Simulation summary

second intermediate in the aqueous cleavage of the Si-Si bond of SiH(SiH3)2-SiH3 (a cluster model of silicon) by F⁻, 3 further explicit waters, etchant at 1 mol/L, associative path; at this point: with the bond broken and a new group on the center by B3LYP-D4/C-PCM => Si-Si distance (bond to the leaving group) 3.481 Å, Si-F distance (new bond) 1.683 Å, angle between the new bond and the bond to the leaving group 162 degrees
substitutional Pd on the Mo site in freestanding 2H-MoS2 monolayer by r2SCAN+rVV10 (remark: such values missed their lab check) => transition level above valence band (+1/0) 0.30 eV
amorphous phase of In-Ga-Zn-O with 5:1:6 cation stoichiometry, In atom (with a share of the trapped electrons; neighbours O at 2.09, 2.09, 2.20 and 2.47 Å; nearest metal Zn at 2.66 Å; 1.92 Å from the defect) at an O vacancy holding one H (charge -1; as H on metal; the missing O was bonded to 2 In and 2 Zn; nearest metals Zn at 1.8 Å, In at 1.9 Å, In at 1.9 Å, Zn at 2.5 Å and Zn at 3.1 Å) by LAK on r2SCAN geometries (remark: such values missed their lab check, which had only other elements; a learned potential made the glass; the structure isn't a minimum in HSE06; metals trap two of the electrons, and in HSE06 such forms are almost never as stable as charge +1; the sign means little, as η is near 1) => quadrupole coupling C_Q of ¹¹⁵In 239 MHz, field-gradient asymmetry η 0.92
reaction SiH3N(CH3)2* → SiH2N(CH3)2* + H* on Si-terminated CoSi2(111) precovered with 2.7 Me-amd per nm², 1.49 nm² cell, Me-amd: N,N'-dimethylacetamidinate by RPBE//rev-vdW-DF2 (remark: the layer has a lower arrangement that the search missed) => energy of the transition state relative to the gas-phase reactant 1.74 eV
AlN(0001), with three F for every four top Al atoms, surface Al atom (bonded to 3 N, and to C of the adsorbate; 1.9 Å below the adsorbate-free surface's top heavy atom) beside intact adsorbed SiMe3(NMe2), coverage 1.00 per nm² by r2SCAN ΔSCF on r2SCAN+rVV10 geometries (remark: its lab check passed, but had no case like this; the slab has an unscreened polarization field; a bond of the surface opens) => final-state (screening) part of the Al 2p3/2 shift (relative to the substrate's own line) 0.06 eV
hexagonal La2O3 (P-3m1), point defect Co_La, charge +2, spin 3, about Cs symmetry, nucleus: La with 7 O at 2.32 to 2.77 Å, 3.38 Å from the atom with the most spin, mean of 2 alike by DD-PBE0 on HSE06 geometries (remark: a lower, rearranged state exists) => net spin on the atom (in its Voronoi cell) -0.001 electrons
Sb_2 adsorbed on the (2×2) O(hcp)/Ru(0001) surface at 0.25 ML O coverage, no reaction with the surface by PBEsol (remark: the same calculation in r2SCAN+rVV10 missed its lab check; rests on an intact structure that is metastable against reacting with the surface) => energy of the heaped or upright form less the flat-lying form 3.15 eV
α-cristobalite SiO2(101) surface with 4.9 single silanol groups per nm², band of the Si-O stretch of OH bonded to Si (mixed with the motion of the slab's own bonds; the higher in wavenumber of 2 such; one mode per cell) at the reacting site after the step O-HfCl3* + H2O2 → O-HfCl2(OOH)* + HCl (earlier: HfCl4 binds at O-H and loses Cl as HCl), lateral cell size 1.6 nm² by HSE06-D3(BJ) (remark: the product may have lower forms) => mean length of the stretching bonds 1.611 Å
F diffusion into the Ni/Si-terminated NiSi(010) surface, b<a<c, 1.7 F/nm², from the preferred site on the surface down to the preferred site no deeper than 2.15 Å by rev-vdW-DF2 (remark: not checked against measurements; the saddle leads to a state with a displaced host atom) => overall barrier (without zero-point energy) 3.89 eV
MoC (P-6m2), dissolved Zn, rich limits set by the pure elements or spontaneous vacancies, ignoring other compounds by optB86b-vdW on r2SCAN geometries (remark: not checked against measurements) => equilibrium activation energy of diffusion as an interstitial, from its most stable site (Mo-rich) 4.36 eV, equilibrium activation energy of diffusion as an interstitial, from its most stable site (C-rich) 4.81 eV
amorphous In-Ga mixed oxide with a molar In-to-Ga ratio of 1:1, O atom (bonded to 1 In and 2 Ga; 3.99 Å from the defect) at interstitial H (charge +1; as a hydroxyl; nearest metals Ga at 2.4 Å, Ga at 2.4 Å, In at 2.8 Å, In at 2.9 Å and Ga at 3.0 Å) by r2SCAN (remark: such values missed their lab check; a learned potential made the glass; includes a lasting rearrangement of the glass) => quadrupole coupling C_Q of ¹⁷O 4.88 MHz, field-gradient asymmetry η 0.23
an O vacancy with added Cl near the interface of SiO2 on the polar faces of GaN, 0.7 Å into the amorphous SiO2 from interface 1, the Ga face, (0001), of GaN against SiO2 by HISS (remark: one site in one model; not checked against measurements) => passivation reaction energy (negative if exothermic) exchanging atoms with Cl2 molecules (Fermi level at mid-gap of GaN) -2.92 eV, passivation reaction energy (negative if exothermic) from HCl, releasing 1/2 H2 (Fermi level at mid-gap of GaN) -1.90 eV